Crystal; Symmetry; System; Theory; Remark; Result; measured
Ga2AlP2Sb; I-4m2, tetragonal; -; PBE; -; "ρ 4.106 g/cm³; nearest-neighbor distance averaged over all atoms 2.454 Å; lattice parameter a 4.065 Å; c 17.14 Å; ⟨d_NN⟩ (P site, 4-fold coordination) 2.423 Å"; -
TiNbRh4Al2; Pmm2, orthorhombic; -; PBEsol; -; "ρ 8.712 g/cm³; nearest-neighbor distance averaged over all atoms 2.582 Å; lattice parameter a 3.854 Å; lattice parameter b 3.978 Å; c 7.538 Å; ⟨d_NN⟩ (Rh site, 12-fold coordination) 2.732 Å"; -
CdZn3Se4; P3m1; -; PBE; -; "ρ 5.176 g/cm³; nearest-neighbor distance averaged over all atoms 2.505 Å; lattice parameter a 4.121 Å; c 13.62 Å; ⟨d_NN⟩ (Se site, 4-fold coordination) 2.536 Å"; -
Ta3MoSe6; R3, rhombohedral; -; PBEsol; -; "ρ 9.346 g/cm³; nearest-neighbor distance averaged over all atoms 2.549 Å; lattice parameter a 6.020 Å; c 18.90 Å; ⟨d_NN⟩ (Se site, 4-fold coordination) 2.569 Å"; -
RbOs2Se6; Fd-3m, cubic; -; PBEsol; -; "ρ 6.482 g/cm³; nearest-neighbor distance averaged over all atoms 2.576 Å; lattice parameter a 12.44 Å; ⟨d_NN⟩ (Se site, 2-fold coordination) 2.450 Å"; -
InTe; Fm-3m; -1.2% biaxial strain in the (001) plane; PBEsol; -; "ρ 6.997 g/cm³; nearest-neighbor distance averaged over all atoms 3.044 Å; minimum first-shell distance around In 3.044 Å; first-shell In bond distance (max.) 3.105 Å; strain along the (001) plane normal 0.804 %"; unstrained InTe (tetragonal, I4/mcm): density = 6.29 g/cm³
Co (cobalt); Fm-3m, cubic; -; PBE; -; "ρ 8.954 g/cm³; nearest-neighbor distance averaged over all atoms 2.491 Å; lattice parameter a 3.523 Å; ⟨d_NN⟩ (Co site, 12-fold coordination) 2.491 Å"; density = 8.8 g/cm³ (fcc, 298 K), a = 3.552 Å (α, fcc, phase stable above 400 C)
Ge2C; P-3m1, trigonal; -; PBEsol; -; "ρ 5.719 g/cm³; nearest-neighbor distance averaged over all atoms 1.994 Å; lattice parameter a 3.395 Å; c 9.151 Å; ⟨d_NN⟩ (C site, 4-fold coordination) 1.948 Å"; -
ZrTiTe4; P-3m1, trigonal; -; PBE+D3(BJ); -; "ρ 6.783 g/cm³; nearest-neighbor distance averaged over all atoms 2.815 Å; lattice parameter a 3.778 Å; c 12.86 Å; ⟨d_NN⟩ (Te site, 3-fold coordination) 2.815 Å"; -
CsCl-type LiAu; Pm-3m; -; PBEsol; -; ρ 11.86 g/cm³; -
CrAsO4 (chromium(III) arsenate); Cmcm, orthorhombic; -; r2SCAN; not the ground state; "ρ 4.740 g/cm³; nearest-neighbor distance averaged over all atoms 1.739 Å; lattice parameter a 5.385 Å; lattice parameter b 8.072 Å; c 6.154 Å; ⟨d_NN⟩ (As site, 4-fold coordination) 1.706 Å"; -
SbPF10; P-1, triclinic; -; PBE+D3(BJ); -; "ρ 3.363 g/cm³; nearest-neighbor distance averaged over all atoms 1.745 Å; lattice parameter a 5.261 Å; lattice parameter b 5.430 Å; c 7.180 Å; ⟨d_NN⟩ (Sb site, 6-fold coordination) 1.939 Å"; -
ZrSiN2O; Cm; -; PBE; -; "ρ 3.721 g/cm³; nearest-neighbor distance averaged over all atoms 1.786 Å; lattice parameter a 5.544 Å; lattice parameter b 9.889 Å; c 5.394 Å; angle between the a and c axes of the conventional cell 99.66 °"; -
cubic argentous oxide; -; under biaxial strain of -0.8% in the (001) plane; PBEsol; -; "ρ 7.400 g/cm³; nearest-neighbor distance averaged over all atoms 2.037 Å; minimum first-shell distance around O 2.037 Å; first-shell O bond distance (max.) 2.037 Å; strain along the (001) plane normal 1.569 %"; unstrained Ag2O (cubic, Pn-3m): density = 7.22 g/cm³ (298 K)
L11 CoPt; -; -; PBE; -; "ρ 15.50 g/cm³; nearest-neighbor distance averaged over all atoms 2.659 Å; lattice parameter a 2.701 Å; c 12.92 Å; shortest Pt–X distance (X any atom) 2.659 Å"; CoPt (P4/mmm): density = 15.5 g/cm³ (equiatomic permanent-magnet alloy)
Ga3PAsSb; Imm2, orthorhombic; -; r2SCAN; -; "ρ 5.085 g/cm³; nearest-neighbor distance averaged over all atoms 2.462 Å; lattice parameter a 4.068 Å; lattice parameter b 4.069 Å; c 17.23 Å; ⟨d_NN⟩ (Ga site, 4-fold coordination) 2.492 Å"; -